First-principles data

| compound | symmetry | system | functional | remark | result |
|---|---|---|---|---|---|
| rhombohedral ordered W0.8Mo0.2 | R-3m | (0001)-oriented surface, d_slab = 18.2 Å | PBEsol | - | average nearest-neighbor distance ⟨dNN⟩ 2.644 Å; vertical distance between the film's topmost and bottommost nuclei 16.76 Å; shortest interatomic distance d_min 2.480 Å |
| orthorhombic MnRuO4 | Cmmm | (010)-oriented surface, d_slab = 9.6 Å | PBE | doubtful | average nearest-neighbor distance ⟨dNN⟩ 1.903 Å; vertical distance between the film's topmost and bottommost nuclei 8.903 Å; shortest interatomic distance d_min 1.847 Å |
| alpha-Ti | P63/mmc | (11-20) surface, 7.3 Å film | PBE | - | average nearest-neighbor distance ⟨dNN⟩ 2.748 Å; vertical distance between the film's topmost and bottommost nuclei 5.637 Å; shortest interatomic distance d_min 2.729 Å |
| rhombohedral CuCdSe2 | R3m | (11-20)-oriented surface, d_slab = 8.0 Å | PBEsol | - | average nearest-neighbor distance ⟨dNN⟩ 2.387 Å; vertical distance between the film's topmost and bottommost nuclei 7.107 Å; shortest interatomic distance d_min 2.293 Å |
| monoclinic AlInPAs | Pm | (010)-oriented surface, d_slab = 18.4 Å | PBEsol | - | average nearest-neighbor distance ⟨dNN⟩ 2.437 Å; vertical distance between the film's topmost and bottommost nuclei 16.88 Å; shortest interatomic distance d_min 2.338 Å |
| tetragonal Pb4TeSSe2 | P4mm | (110)-oriented surface, d_slab = 15.4 Å | PBEsol | - | average nearest-neighbor distance ⟨dNN⟩ 2.880 Å; vertical distance between the film's topmost and bottommost nuclei 12.75 Å; shortest interatomic distance d_min 2.734 Å |
| monoclinic Zn3Be3S4Se2 | Cm | (010)-oriented surface, d_slab = 11.2 Å | PBE | - | average nearest-neighbor distance ⟨dNN⟩ 2.159 Å; vertical distance between the film's topmost and bottommost nuclei 9.732 Å; shortest interatomic distance d_min 2.026 Å |
| 4H-NbSe2 | - | 2D sheet, number of layers: 2 | PBE+D3(BJ) | - | average nearest-neighbor distance ⟨dNN⟩ 2.595 Å; thickness d from the bottommost to the topmost atom 9.509 Å; average interlayer spacing 6.131 Å |
| TiSi2 | - | (001)-oriented slab, roughly 8 Å in thickness, outermost Ti sites occupied by Zr | PBEsol | - | average nearest-neighbor distance ⟨dNN⟩ 2.549 Å; thickness d from the bottommost to the topmost atom 6.846 Å; distance from a substituted site to the nearest host atom in the film 2.721 Å |
| E-phase NiTiSi | - | (010)-oriented surface, d_slab = 5.4 Å | PBEsol | - | average nearest-neighbor distance ⟨dNN⟩ 2.343 Å; vertical distance between the film's topmost and bottommost nuclei 3.968 Å; shortest interatomic distance d_min 2.248 Å |
| orthorhombic NiFeMn | Pmmm | (110)-oriented surface, d_slab = 8.0 Å | PBEsol | doubtful | average nearest-neighbor distance ⟨dNN⟩ 2.370 Å; vertical distance between the film's topmost and bottommost nuclei 5.996 Å; shortest interatomic distance d_min 2.300 Å |
| rhombohedral AlGaNAs | R3m | (11-20)-oriented surface, d_slab = 5.4 Å | r2SCAN | - | average nearest-neighbor distance ⟨dNN⟩ 1.999 Å; vertical distance between the film's topmost and bottommost nuclei 4.525 Å; shortest interatomic distance d_min 1.798 Å |